Computed values

a Si dangling bond back-bonded to three O atoms near the SiO2/Si(001) interface (3.1 Å into the amorphous SiO2 from interface 1, total charge 0, reaction: Si• + NH3 → Si-NH2 + H) was studied in r²SCAN (remark: one path at one site in one model; the bonds that change differ from those named; the products have a lower arrangement; only H's modes are counted; not checked against measurements), where its zero-point vibrational energy (ZPVE) correction to the forward barrier height, with H equals -0.291 eV, its zero-point vibrational energy (ZPVE) correction to the forward barrier height, deuterium case equals -0.206 eV, its ZPE correction to the reverse activation energy (H) equals 0.013 eV, its zero-point energy correction to the reverse barrier for deuterium equals 0.009 eV, its reaction-energy shift from zero-point motion for ¹H equals -0.303 eV and its ΔE_ZPE (reaction, D) equals -0.214 eV.

Within RPBE//r²SCAN+rVV10, the etch step (*N)3Si(NH2) + HF(g) → (*N)3SiF + NH3(g) (HF replacing NH2, with a neighbouring group of the surface as the proton's relay) on a-Si3N4 (NH2 areal density = 4.3 nm⁻², NH areal density = 4.3 nm⁻²) (Si site, reactant r(Si-N) = 1.72, 1.75, 1.77, 1.77 Å, rupture of the 1.72 Å bond, A_cell = 1.16 nm²) (remark: r2SCAN+rVV10 missed its lab check on barriers; its edge-sharing tetrahedra may be unusually reactive; one patch of a glass that a learned potential made; one site of one small amorphous model; the surface is metastable, as it has a lower form) is found to have an energy barrier from the adsorbed reactants to the transition state of 1.41 eV, a relative TS energy (separated reactants = 0) of 0.77 eV, a reverse barrier height measured from the adsorbed product state of 1.93 eV and an effective activation energy Ea,eff (largest rise from any state to any subsequent state, desorption included) of 1.41 eV.

Within TASK, interstitial oxygen near the interface between amorphous ZrO2 and the underlying amorphous Al2O3 (within amorphous ZrO2, 3.2 Å off interface 2, attached to 2 O in charge state q = +2, to 3 Zr in charge state q = -2) (remark: one site in one model; shallow levels aren't counted; its depth differs with its charge) is found to have a lowest-formation-energy charge state with the Fermi level at the valence band edge of amorphous ZrO2 of 2 e and a stable defect charge for the Fermi level at the bottom of the conduction band of amorphous ZrO2 of -2 e.

Within rev-vdW-DF2, N(ads) as an atomic adsorbate on Al-terminated Ni2Al3(10-11) is found to have a total net Bader charge summed over the adsorbate atoms of -2.45 e, a change in work function due to adsorption of one adsorbate per 1.21 nm² of -0.02 eV and a largest harmonic frequency of the adsorbed species of 553 cm^-1.

Within LAK on r²SCAN geometries, an In atom (bonded to 6 O; 3.43 Å from the defect) at an O vacancy (charge +2; the missing O was bonded to 1 In and 2 Ga; nearest metals Ga at 2.5 Å, In at 2.7 Å, In at 3.4 Å, Ga at 3.6 Å and Ga at 3.7 Å) in non-crystalline In-Ga oxide of metal composition In:Ga = 1:5 (remark: such values missed their lab check, which had only other elements; a learned potential made the glass; includes a lasting rearrangement of the glass) is found to have a ¹¹⁵In quadrupolar coupling constant C_Q of -149 MHz.

Within r²SCAN+rVV10, the etch step (*O)SiF3 + NF3(g) → *ONF2 + SiF4(g) (NF3 breaking the last Si-O back bond; once the site has reacted with 1 HF) on amorphous SiO2 with 4.1 × 10¹⁴ F atoms/cm² (reacting Si initially has nearest neighbors F at 1.56, 1.57 and 1.57 Å and O at 1.61 Å and loses its bond to the one at 1.61 Å, 1.45 nm² cell) (remark: one patch of a glass that a learned potential made; one site of one small amorphous model; the surface is metastable, as it has a lower form) is found to have a length of the newly formed O–N bond in the product of 1.39 Å.

Within harmonic transition-state theory on RPBE//rev-vdW-DF2, SiClN(CH3)2* dissociation into N(CH3)2* and SiCl* on the Si/Ti-terminated Ti5Si3(0001) surface (remark: the program warned about an electronic state) is found to have a log10 of the forward rate constant in s⁻¹ at 200 °C of 1.3, a log10 of the forward rate constant in s⁻¹ at 300 °C of 3.5, a log10 of the forward rate constant in s⁻¹ at 400 °C of 5.1 and a log10 of the reverse rate coefficient in s⁻¹ per surface site at 300 °C, for unit coverages of the reacting species of 6.9.

RP-phase Ba4Hf3O10 (pseudomorphic (001) layer, equibiaxial strain 0%, crystal symmetry I4/mmm) was studied in GGA-PBEsol (remark: not checked against measurements; its symmetry isn't settled), where its wavenumber of the lowest-lying optic mode at the Brillouin-zone centre (34-atom cell, no LO–TO splitting) equals 21 cm^-1 and its highest zone-centre optical phonon frequency in the 34-atom cell without LO-TO splitting equals 813 cm^-1.